Q: What does PET-OMat-S (machine-learned potential) give for FeCo2Sn3 (space group Cmmm) (+1% uniaxial strain along [100])?
A: The total energy per atom referenced to zero strain is 0.477 meV atom⁻¹ and the σ (uniaxial, tension positive) is 0.847 GPa.